compound  space group  case  functional  remark  result
Cu2MgGeS2Te2  C2, #5  -  r2SCAN  -  hole mass (harmonic mean over directions) 0.396 m_e
wolframite InTaO4  P2/c, #13  -2% uniaxial strain parallel to [100]  LAK  doubtful  hole mass (harmonic mean over directions) 2.194 m_e
delafossite ScCuO2  R-3m, #166  (0001)-plane biaxial strain: +4.5%, cell clamped out of plane  r2SCAN-L  doubtful  hole mass (harmonic mean over directions) 1.142 m_e
BeCdHgSe3  P3m1, #156  +0.5% equibiaxial strain in (0001)  r2SCAN  -  hole mass (harmonic mean over directions) 0.216 m_e; energy relative to the unstrained cell 0.268 meV/atom; mean in-plane stress, positive in tension 0.418 GPa